First-principles data

With Boltzmann transport with scattering in proportion to the density of states (r²SCAN's bands fitted to HSE06's, with spin-orbit coupling), we obtain for half-Heusler FeZrTe (temperature: 600, bands: hse06, doping: 21) an n-type Seebeck coefficient S (n = 10²¹ cm⁻³, T = 600 K, τ⁻¹ ∝ DOS) of -129 μV/K and a p-type Seebeck coefficient S (p = 10²¹ cm⁻³, T = 600 K, τ⁻¹ ∝ DOS) of 119 μV/K. With Boltzmann transport with scattering in proportion to the density of states (r²SCAN's bands fitted to HSE06's, with spin-orbit coupling), we obtain for hexagonal SrNiO3 (P63/mmc) (temperature: 600, bands: hse06, doping: 21) an n-type Seebeck coefficient S (n = 10²¹ cm⁻³, T = 600 K, τ⁻¹ ∝ DOS) of -129 μV/K and a p-type Seebeck coefficient S (p = 10²¹ cm⁻³, T = 600 K, τ⁻¹ ∝ DOS) of 131 μV/K. Calculations on Cs2 Ni1 Te2 (Pnnm) with Boltzmann transport with scattering in proportion to the density of states (r²SCAN's bands fitted to HSE06's, with spin-orbit coupling) yield an n-type Seebeck coefficient S (n = 10²¹ cm⁻³, T = 600 K, τ⁻¹ ∝ DOS) of -145 μV/K and a p-type Seebeck coefficient S (p = 10²¹ cm⁻³, T = 600 K, τ⁻¹ ∝ DOS) of 29 μV/K. Calculations on full-Heusler Fe2TaAl (Fm-3m) (temperature: 600, bands: hse06, doping: 21) with Boltzmann transport with scattering in proportion to the density of states (r²SCAN's bands fitted to HSE06's, with spin-orbit coupling) yield an n-type Seebeck coefficient S (n = 10²¹ cm⁻³, T = 600 K, τ⁻¹ ∝ DOS) of 41 μV/K and a p-type Seebeck coefficient S (p = 10²¹ cm⁻³, T = 600 K, τ⁻¹ ∝ DOS) of 11 μV/K. With Boltzmann transport with scattering in proportion to the density of states (r²SCAN's bands fitted to HSE06's, with spin-orbit coupling), we obtain for O2 Ti1 (R-3) (temperature: 600, bands: hse06, doping: 21) an n-type Seebeck coefficient S (n = 10²¹ cm⁻³, T = 600 K, τ⁻¹ ∝ DOS) of -65 μV/K and a p-type Seebeck coefficient S (p = 10²¹ cm⁻³, T = 600 K, τ⁻¹ ∝ DOS) of 201 μV/K. With Boltzmann transport with scattering in proportion to the density of states (r²SCAN's bands fitted to HSE06's, with spin-orbit coupling), we obtain for Ge1 Te2 (I-42d) an n-type Seebeck coefficient S (n = 10²¹ cm⁻³, T = 600 K, τ⁻¹ ∝ DOS) of 10 μV/K and a p-type Seebeck coefficient S (p = 10²¹ cm⁻³, T = 600 K, τ⁻¹ ∝ DOS) of 8 μV/K. With Boltzmann transport with scattering in proportion to the density of states (r²SCAN's bands fitted to HSE06's, with spin-orbit coupling), we obtain for Cu2 Ta1 Te4 Tl1 (Ama2) (temperature: 600, bands: hse06, doping: 21) an n-type Seebeck coefficient S (n = 10²¹ cm⁻³, T = 600 K, τ⁻¹ ∝ DOS) of -28 μV/K and a p-type Seebeck coefficient S (p = 10²¹ cm⁻³, T = 600 K, τ⁻¹ ∝ DOS) of 22 μV/K. Calculations on dimorphite (As4S3) (temperature: 600, bands: hse06, doping: 21) with Boltzmann transport with scattering in proportion to the density of states (r²SCAN's bands fitted to HSE06's, with spin-orbit coupling) yield an n-type Seebeck coefficient S (n = 10²¹ cm⁻³, T = 600 K, τ⁻¹ ∝ DOS) of -69 μV/K and a p-type Seebeck coefficient S (p = 10²¹ cm⁻³, T = 600 K, τ⁻¹ ∝ DOS) of 178 μV/K.